## clean Si(001)-(2×1) surface, εxx = εyy = −1.5%, reaction N (adatom) + Si (top layer) → N (top layer) + Si (adatom) (an adatom's exchange into the top layer), 2.29 nm² cell
HSE06-D3(BJ)//r2SCAN+rVV10 results
remark: not checked against measurements
activation barrier: 1.05 eV
reverse barrier: 0.47 eV
overall barrier (largest rise from any state to a later one): 1.05 eV